Formula & Space group & Functional & Mixing energy relative to Ga3AlAsSb3 and Ga3AlAsP3 in the Pmm2 structure [meV atom⁻¹] \\
\hline
Ga3AlAsSbP2 & Pmm2, No. 25 & AM05 & 27.85 \\